Simulation summary

α-quartz silicon(IV) oxide (P3_221, #154), complex of C on the Si site and the H interstitial (C_{Si}–H_{i}), charge 0, spin 1/2, about C1 symmetry, nucleus: C with 3 O at 1.33 to 1.38 Å, part of the defect and with the most spin
functional: PBEsol on HSE06 geometries
remark: this charge is never the stable one
carbon-13 contact hyperfine coupling: 427 MHz
axial component b of the carbon-13 hyperfine tensor (A∥ = a + 2b): 64.7 MHz
net unpaired spin inside the atomic Voronoi polyhedron: 0.629 electrons

bare RuO2(110), inhibitor layer of aniline (bound by aniline → C6H6N* + H*), 1.18 nm² cell
functional: rev-vdW-DF2//r²SCAN+rVV10
remark: r2SCAN+rVV10 missed its lab check on layers' densities and losses; another form of the layer is likelier; its electronic state is in doubt
differential adsorption reaction energy per molecule, 0 → 0.9 molecules/nm² (negative = exothermic): -2.23 eV
differential adsorption reaction energy per molecule, 0.9 → 1.7 molecules/nm² (negative = exothermic): -2.30 eV
differential adsorption reaction energy per molecule, 1.7 → 2.6 molecules/nm² (negative = exothermic): -1.58 eV

molybdenum(III) iodide (P6_3/mcm, #193)
functional: RPBE//rev-vdW-DF2
remark: not checked against measurements; has imaginary modes; open d shells are described poorly without a U
ΔGf(200 °C) from Mo(s) and I2(g, 1 bar), harmonic approximation: 0.069 eV atom⁻¹
ΔGf(300 °C) from Mo(s) and I2(g, 1 bar), harmonic approximation: 0.126 eV atom⁻¹
ΔGf(400 °C) from Mo(s) and I2(g, 1 bar), harmonic approximation: 0.182 eV atom⁻¹

the first intermediate in the aqueous cleavage of the Ga-As bond of Ga(OH)2(H2O)-AsH2 (a cluster model of GaAs) by H3PO4, no further explicit waters, etchant at 1 mol/L, a path on which the metal first binds the new group; at this point: with the bond whole and a new group other than water on the metal
functional: ωB97M-V/SMD//B3LYP-D4
Wiberg bond index (WBI) for the Ga-As bond to the departing group: 1.02
IAO net charge q(Ga) of the central atom: 1.07 e
intrinsic atomic orbital (IAO) charge of the departing arsenic: -0.07 e

Ga-doped Σ9 (221)[1-10] symmetric tilt grain boundary of fcc Ag, solute swapped for an Ag atom 2.5 Å from the plane of the boundary, one per 0.76 nm² of boundary area
functional: r2SCAN meta-GGA
remark: this method missed its lab check
dopant or impurity segregation energy, bulk Ag substitutional site as zero (negative if trapped): -0.04 eV

rhodium aluminide (Pm-3m, #221), Rh monovacancy (VRh)
functional: r2SCAN meta-GGA
defect relaxation volume (216-site supercell): -4.6 Å³
minimum distance between the vacant lattice site and Al: 2.47 angstrom

clean (110) facet of W, reaction C2F3O* → CF3* + CO* at a full inhibitor layer of CF3COOH (bound by CF3COOH → C2OF3* + O* + ½ H2; 3.4 per nm²), lateral cell area: 1.48 nm²
functional: transition-state theory on r²SCAN+rVV10
remark: this method missed its lab check on layers' densities and losses; the products may lie far above their lowest places
log10(k_rev/s⁻¹) at 250 °C: 5.9

4H-carborundum (P6_3mc, #186), W on the Si site (WSi), 4H polytype, charge 0, spin 1, on the quasi-cubic site of Si, about C3v symmetry, nucleus: Si with 4 C at 1.87 to 1.89 Å, 3.13 Å from the atom with the most spin, mean of 6 alike
functional: PBEsol on HSE06 geometries
remark: the isotropic part lacks core polarization
isotropic hyperfine interaction with the ²⁹Si nucleus: -31.9 MHz
anisotropic ²⁹Si hyperfine constant b (A∥ = a + 2b): -1.63 MHz

c-diindium trioxide, Nb on the In site (NbIn), In position of site symmetry C2, defect charge +2, defect density 1E20/cm³, electron-phonon scattering not included
functional: r²SCAN + T-matrix and Boltzmann transport
remark: this method missed its lab check on dopants that give free carriers
mean phonon-defect scattering rate at 0.5 THz (mass perturbation only): 0.00057 ns⁻¹
mean phonon-defect scattering rate at 1 THz (mass perturbation only): 0.0090 ns⁻¹
mean phonon-defect scattering rate at 1.5 THz (mass perturbation only): 0.048 ns⁻¹
mean phonon-defect scattering rate at 2 THz (mass perturbation only): 0.16 ns⁻¹
mean phonon-defect scattering rate at 3 THz (mass perturbation only): 1.1 ns⁻¹
mean phonon-defect scattering rate at 4 THz (mass perturbation only): 4.4 ns⁻¹

two-atom system of uncharged B and Sb in free space, ΔE = E_pair − ΣE_atom, lowest electronic state identified
functional: scalar-relativistic ωB97M-V
remark: not checked against measurements
pair interaction energy at an interatomic distance of 0.9 Å: 74.08 eV
pair interaction energy at an interatomic distance of 1 Å: 47.84 eV
pair interaction energy at an interatomic distance of 1.1 Å: 31.01 eV
pair interaction energy at an interatomic distance of 1.2 Å: 19.72 eV
pair interaction energy at an interatomic distance of 1.3 Å: 11.96 eV
pair interaction energy at an interatomic distance of 1.4 Å: 6.657 eV

a shorted capacitor of tetragonal (P4mm) BaTiO3 (001) between VN(001) electrodes, 17 cation planes thick, ending in BaO, rock-salt VN strained to fit the film, abrupt single-domain model, planes counted from the interface that the polarization points away from
functional: r²SCAN+rVV10
remark: not checked against measurements
average cation Bader charge in cation layer 13: 1.56 e
average cation Bader charge in cation layer 14: 2.29 e
average cation Bader charge in cation layer 15: 1.57 e
average cation Bader charge in cation layer 16: 2.27 e
average cation Bader charge in cation layer 17: 1.55 e

clean RuAl(110), C atom (in C2H6Si; bonded to 3 H and Si; one of 2 alike) of reacted SiMe3Cl (split into C2H6Si (on Ru), CH3 (on Ru) and Cl (on Al and Ru)), 1.00 nm⁻² coverage
functional: RPBE ΔSCF on r²SCAN+rVV10 geometries
remark: not checked against measurements; other products may be lower
BE(C 1s) + Φ(adsorbate-free surface) − BE(C 1s, C bonded to 3 H and Si in SiMe3Cl gas): -1.99 eV

β-Si3N4(0001) with surface group densities of 6.0 nm⁻² (OH) and 6.0 nm⁻² (NH), reaction O-H* + SiMe2(NMe2)2 → O-SiMe2(NMe2)* + HNMe2 (SiMe2(NMe2)2 = bis(dimethylamino)dimethylsilane), 1.50 nm² surface unit cell, gas-phase pressure of 10 Pa
functional: transition-state theory on rev-vdW-DF2//r²SCAN+rVV10
remark: this method missed its lab check on sticking probabilities; a lower path may exist; the slab has a lower form
Arrhenius activation energy Ea with the adsorbed state as initial state, T = 250 °C: 0.91 eV
log10 of the rate constant from the adsorbed state in s⁻¹ at 250 °C: 2.7
log10(k_rev/s⁻¹) at 250 °C: -6.3
base-10 logarithm of the reactive sticking coefficient, 250 °C: -7.4

amorphous In-Ga oxide (In:Ga = 2:1), O atom (bonded to 2 In and 1 Ga; 2.21 Å from the defect) at an O vacancy (charge 0; the missing O was bonded to 2 In and 1 Ga; nearest metals In at 1.5 Å, In at 1.8 Å, Ga at 1.9 Å, Ga at 3.5 Å and In at 3.6 Å)
functional: r2SCAN meta-GGA
remark: such values missed their lab check; a learned potential made the glass
¹⁷O quadrupolar coupling constant C_Q: -3.52 MHz
η (EFG): 0.86

Pca2_1 Hf0.5Zr0.5O2:(Y,Sc) with 6.25% Y and 6.25% Sc on the cation sublattice and 3.12% charge-compensating V_O on the O sublattice, zero external stress, single Hf14Zr14Y2Sc2O62 SQS cell, concerted ferroelectric switching by O migration across the cation layers via Pbcm
functional: r2SCAN meta-GGA
remark: the same calculation in r2SCAN+rVV10 missed its lab check; the polar phase is strongly distorted; real films switch at far lower fields
intrinsic coercive field for forward switching, from the steepest slope of the energy path: 24.6 MV/cm
backward-switching intrinsic Ec, from the steepest gradient of the energy–polarization path: 24.3 MV/cm

CHOH(a) → COH(a) + H(a) on the Ru(10-15) facet
functional: RPBE//rev-vdW-DF2
remark: not checked against measurements
energy change of the surface reaction, each species adsorbed on its own: -0.35 eV

clean MgO(100), reaction MgCl2(PMe3)* + PMe3(g) → MgCl2(PMe3)2* at a top Mg atom (originally bonded to 5 O), lateral cell area of 1.41 nm²
functional: ωB97M-V//r²SCAN+rVV10
remark: not checked against measurements; a state may be metastable
energy change on ligand uptake: -0.66 eV

an isolated pair of neutral S and W atoms, lowest electronic state found, classical scattering by the repulsive part of the potential, by centre-of-mass energy
functional: scalar-relativistic LDA
remark: not checked against measurements
σm at 100 eV: 3.96 Å²
σm at 300 eV: 2.49 Å²
σm at 1000 eV: 1.32 Å²
σm at 3000 eV: 0.681 Å²

unpassivated Cu(111) surface, reaction HfCl4 → HfCl3* + Cl* (dissociative adsorption), 0.88 nm² slab cell
functional: r²SCAN+rVV10
remark: this method missed its lab check on barriers
transition-state energy relative to the adsorbed state: 0.13 eV
ΔE‡ measured from the infinitely separated reactants: -1.11 eV
activation energy for the back reaction: 0.04 eV
ΔE‡_overall, largest rise from any state to a subsequent one: 0.13 eV

one Au adatom at the A step of Al(111), the step with a square microfacet
functional: transition-state theory on RPBE with r²SCAN+rVV10's prefactor
remark: the same calculation in r2SCAN+rVV10 missed its lab check on barriers; only a scale, as the barrier is under 3 kT
per-path rate constant for interlayer hopping down the step at 400 °C: 1.1e+11 s⁻¹

clean (110) facet of Mo, reaction Hf(NMe2)4 → C8H23HfN4* + H* (by C-H scission; Hf(NMe2)4 = tetrakis(dimethylamido)hafnium) at a full inhibitor layer of acetic acid (bound by AcOH → C2H3O* + O* + ½ H2; 3.9 per nm²), lateral cell area: 1.54 nm²
functional: optB88-vdW//r²SCAN+rVV10
remark: not checked against measurements; a product has no bond to the surface, and might desorb
adsorbed-product state energy with respect to the isolated reactants: -0.50 eV

β-gallium sesquioxide, interstitial Au diffusion, path: the lowest for long-range travel along one line, charge +1
functional: r2SCAN meta-GGA
remark: not checked against measurements
diffusion barrier at -1.5% volume change under isotropic (hydrostatic) strain: 0.709 eV
diffusion barrier at +1.5% volume change under isotropic (hydrostatic) strain: 0.698 eV
migration energy at +2% biaxial strain in the (001) plane: 0.727 eV
migration energy at -1% strain under uniaxial stress along [100]: 0.725 eV
migration energy at +1% strain under uniaxial stress along [100]: 0.683 eV

ZrO2 in the antipolar Pbca structure with a cation-site Ge doping level of 6.25%, -2% biaxial strain relative to the polar phase's (001) plane, lowest-energy orientation for this phase, one Zr30Ge2O64 SQS cell
functional: DFT-LDA
remark: not checked against measurements
smallest of the three pseudocubic lattice parameters: 4.898 angstrom
second-longest pseudocubic lattice parameter: 5.070 angstrom
pseudocubic long-axis length: 5.123 angstrom

amorphous In-Ga oxide (In:Ga = 1:2), Ga atom (bonded to 5 O; 3.47 Å from the defect) at an O vacancy holding two H (charge 0; as two H on metals; the missing O was bonded to 1 In and 2 Ga; nearest metals Ga at 1.9 Å, In at 2.4 Å, In at 3.1 Å, Ga at 3.3 Å and Ga at 3.4 Å)
functional: HSE06 on r²SCAN geometries
remark: such values missed their lab check; a learned potential made the glass; includes a lasting rearrangement of the glass; the sign means little, as η is near 1
NQCC C_Q for Ga-71: 11.1 MHz